Calculated properties

A Zr_{B} center in cubic boron monoarsenide (No. 216) (q = +1, Zr relaxed off-site, no electron–phonon scattering, defect density 1e20 cm⁻³) was studied in r²SCAN + T-matrix and Boltzmann transport (remark: this method missed its lab check on dopants that give free carriers), where its phonon thermal conductivity at 300 K with mean free paths limited to 20 nm by boundary scattering equals 15.1 W m-1 K-1, its phonon thermal conductivity at 300 K with mean free paths limited to 100 nm by boundary scattering equals 31.5 W m-1 K-1 and its phonon thermal conductivity at 300 K with mean free paths limited to 1000 nm by boundary scattering equals 50.9 W m-1 K-1.
Within DFT-r2SCAN, an O atom (bonded to 3 In; 2.43 Å from the defect) at an O vacancy holding two H (charge 0; as two H on metals; the missing O was bonded to 2 In and 2 Zn; nearest metals In at 2.1 Å, Zn at 2.2 Å, Zn at 2.3 Å, In at 2.3 Å and Zn at 3.3 Å) in amorphous In-Zn oxide (In:Zn = 2:1) (remark: such values missed their lab check; a learned potential made the glass) is found to have a ¹⁷O QCC (C_Q) of 4.30 MHz and a η (EFG) of 0.36.
The reaction Hf(NO3)4 → Hf(NO3)3* + NO3* on a-Al2O3 (7.2 OH/nm²) (1.11 nm² surface unit cell, gas-phase pressure of 10 Pa) was studied in transition-state theory on HSE06-D3(BJ)//r²SCAN+rVV10 (remark: r2SCAN+rVV10 missed its lab check on sticking probabilities; a lower path may exist; includes a surface proton's move; one patch of a glass that a learned potential made; other bonds change too; the product can fall back, so it assumes a further step that takes 1 s; the slab has a lower form; with estimated vibrations), where its log10 of the site-normalised net rate (s⁻¹) at 150 °C, parallel reactions not considered equals -8.0, its log10 of the site-normalised net rate (s⁻¹) at 250 °C, parallel reactions not considered equals -4.6, its log10 of the site-normalised net rate (s⁻¹) at 350 °C, parallel reactions not considered equals -3.8 and its log10 of the site-normalised net rate (s⁻¹) at 450 °C, parallel reactions not considered equals -4.3.
one Ag atom on free-standing monolayer h-BN with a four-atom hole (one N and its three neighbours) (where it lands, in a periodic sheet of 68 atoms) was studied in HSE06+rVV10 on r²SCAN+rVV10 geometries, where its E_HOMO − E_vac (atom side) equals -6.49 eV and its lowest unoccupied level relative to vacuum on the atom side equals -4.98 eV.
A C atom (bonded to 3 H and C) of intact adsorbed acetic acid on hydroxylated monoclinic ZrO2(-111), with 4.5 bridging OH per nm² (coverage 0.75 per nm²) was studied in r²SCAN ΔSCF on r²SCAN+rVV10 geometries (remark: not checked against measurements; at best metastable, as a reacted form is lower; a bond of the surface opens), where its C 1s CLS vs. the C site with 3 H and one C as bonded neighbors in gas-phase AcOH equals -1.31 eV, its C 1s BE shift due to initial-state effects (ref. C bound to 3 H and C in AcOH vapour) equals -0.10 eV and its C 1s final-state shift vs. C with 3 H and one C as nearest neighbors in AcOH vapor equals -1.21 eV.
The reaction MoO2Cl2 → MoO2Cl* + Cl* at a full inhibitor layer of aniline (bound by aniline → C6H6N* + ½ H2; 2.0 per nm²), less one molecule per cell, on clean W(110) surface (1.48 nm² surface unit cell, gas-phase pressure of 10 Pa) was studied in transition-state theory on optB88-vdW//r²SCAN+rVV10 (remark: not checked against measurements; an unconfirmed saddle; the product can fall back, so it assumes a further step that takes 1 s; with estimated vibrations), where its log10 of the site-normalised net rate (s⁻¹) at 250 °C, parallel reactions not considered equals 3.6, its log10 of the site-normalised net rate (s⁻¹) at 400 °C, parallel reactions not considered equals 2.9 and its log10 of the site-normalised net rate (s⁻¹) at 550 °C, parallel reactions not considered equals 2.4.
An Ir_{Al} center in aluminium nitride (lowest formation energy configuration for each q) was studied in DD-r²SCAN (remark: not checked against measurements), where its minimum principal component of the elastic dipole tensor for q = 0 (positive = expansive) equals 0.7 eV, its P2 (q = 0), elastic dipole tensor eigenvalue with P1 ≤ P2 ≤ P3 (positive for expansion) equals 11.8 eV and its largest principal value of the elastic dipole tensor in charge state 0 (positive for lattice expansion) equals 11.8 eV.
Within PBE0-D3(BJ)/SMD//B3LYP-D4, the aqueous SiH(GeH3)F-GeH3 + F⁻ reaction (Si–Ge cleavage, SiGe cluster model) (explicit solvation by 3 further H2O, 1 mol dm⁻³ etchant, by an associative mechanism) (remark: this method missed its lab check; no saddle was found, so a constrained structure stands in for it; in ωB97M-V/SMD it lies below a neighboring minimum, so is no barrier from that side) is found to have a G(TS1) − G(separated reactants) for Si–F formation at 25 °C of 32.2 kJ/mol.
ScPdSi (No. 62) (r²SCAN geometry, b < a < c setting) was studied in DFT-r2SCAN, where its ⟨vF⟩ equals 3.56 ×10⁵ m/s.
a single Cl adatom on bare cubic TaN(100), distorted was studied in rev-vdW-DF2 (remark: a soft, vacancy-free slab, unlike the real crystal), where its shortest adatom–Ta bond length at the saddle point of the hop with the lowest activation energy equals 2.72 Å, its adatom height at the transition state of the easiest hop, relative to the clean surface's outermost atom equals 1.84 Å, its Bader charge at the transition state of the lowest-barrier hop equals -0.66 e and its abs(ms) of the adatom from Hirshfeld partitioning, saddle point of the lowest-barrier hop equals 0.00 μB.
Within r²SCAN with half a core hole, an O atom (neighbours Zn at 1.92 Å (which has 4 O), Zn at 1.95 Å (4 O), In at 2.15 Å (6 O); 2.3 Å from the defect) at an O vacancy (charge +2; the missing O was bonded to 2 In, 1 Ga and 1 Zn; nearest metals In at 1.9 Å, Zn at 2.0 Å, Ga at 2.4 Å, In at 2.6 Å and Zn at 3.2 Å) in amorphous In-Ga-Zn-O (In:Ga:Zn = 1:1:4) (remark: such values missed their lab check; a learned potential made the glass) is found to have an O K-edge absorption onset shift relative to the same atom without the defect of 0.24 eV and an O K-edge XAS centroid shift vs. the same atom in the defect-free structure of -0.32 eV.
Bis(ethylcyclopentadienyl)ruthenium adsorbed on a full inhibitor layer of (tert-butyl)(dimethylamino)dimethylsilane (bound by SiMe2(tBu)(NMe2) + H* → SiC6H15* + C2H7N; 0.7 per nm²) on amorphous SiO2 with a methylated surface, used as a model of SiOCH, having 2.8 Si-CH3 and 1.4 OH per square nanometer (lateral cell area: 1.45 nm²) was studied in rev-vdW-DF2//r²SCAN+rVV10 (remark: not checked against measurements; one patch of a glass that a learned potential made; the slab may have a lower form), where its non-dissociative adsorption energy (negative if bound) equals -0.75 eV.